formula, symmetry, case, method, remark, result
orthorhombic Hf2ZrTaO8, Pmm2, -1% biaxial strain in the (001) plane, DFT-PBE, doubtful, density of electronic states g(E) within roughly 0.4 eV on either side of the Fermi level 0.301 states/eV per atom
orthorhombic W2TiMoSe8, Pmm2, at 1 GPa, DFT-r2SCAN, -, density of electronic states g(E) within roughly 0.4 eV on either side of the Fermi level 0.247 states/eV per atom
Ga3Al3N5P, P3m1, +1% uniaxial strain along [1-100], DFT-PBE, -, density of electronic states g(E) within roughly 0.4 eV on either side of the Fermi level 0.051 states/eV per atom; strain energy per atom 0.861 meV per atom; uniaxial stress σ (positive in tension) 2.278 GPa
monoclinic HfZrN2, C2/m, C2/m order, DFT-r2SCAN, -, density of electronic states g(E) within roughly 0.4 eV on either side of the Fermi level 0.301 states/eV per atom; ΔE relative to the C2 configuration -0.007 meV per atom
Ti8C5, R-3m, at 4 GPa, DFT-PBEsol, -, density of electronic states g(E) within roughly 0.4 eV on either side of the Fermi level 0.496 states/eV per atom
orthorhombic Lu2Ru3Si5, Ibam, on the lattice of Lu2Co3Si5, revPBE, -, density of electronic states g(E) within roughly 0.4 eV on either side of the Fermi level 0.335 states/eV per atom
trigonal ZrV5CN5, P3m1, +2% biaxial strain in the (0001) plane, DFT-r2SCAN, -, density of electronic states g(E) within roughly 0.4 eV on either side of the Fermi level 0.455 states/eV per atom; average of the two in-plane principal stresses (tension taken as positive) 12.27 GPa
orthorhombic Cu2Ga2HfSnO8, Imm2, on the lattice of Cu2In2HfSnO8, DFT-r2SCAN, -, density of electronic states g(E) within roughly 0.4 eV on either side of the Fermi level 0.242 states/eV per atom; spin polarisation in the vicinity of the Fermi level -66.37 %; maximum atom-resolved spin moment 0.234 μ_B
hexagonal TaB2, P6_3/mmc, -, WC, -, density of electronic states g(E) within roughly 0.4 eV on either side of the Fermi level 0.098 states/eV per atom
tetragonal Co2Ru3Si10, I4/mmm, -, r2SCAN+rVV10, -, density of electronic states g(E) within roughly 0.4 eV on either side of the Fermi level 0.424 states/eV per atom
Al8C5, R-3m, -, DFT-PBEsol, -, density of electronic states g(E) within roughly 0.4 eV on either side of the Fermi level 0.247 states/eV per atom
monoclinic MnFe2, C2/m, "-2.25% uniaxial strain along [100], other dimensions held", DFT-PBEsol, doubtful, density of electronic states g(E) within roughly 0.4 eV on either side of the Fermi level 1.186 states/eV per atom; maximum atom-resolved spin moment 1.276 μ_B; strain energy per atom 7.905 meV per atom; uniaxial stress σ (positive in tension) -10.89 GPa